crystal, space group, case, theory, result
Ti3TaIn2, P4/mmm, at 2.5 GPa, DFT (r2SCAN), density of states within about 0.2 eV of the Fermi energy 0.617 states/eV per atom
Pt3Ni2In intermetallic, "P4/mmm, No. 123", -, MS0, density of states within about 0.2 eV of the Fermi energy 0.595 states/eV per atom; spin polarization near EF -54.54 %; largest atomic spin magnetic moment 1.077 μB
Ta2SiC, "Immm, No. 71", -, DFT (r2SCAN), density of states within about 0.2 eV of the Fermi energy 0.249 states/eV per atom; average Fermi velocity 5.689 10⁵ m/s
TaW3Ru2, Cmm2, -, LDA (VWN), density of states within about 0.2 eV of the Fermi energy 0.981 states/eV per atom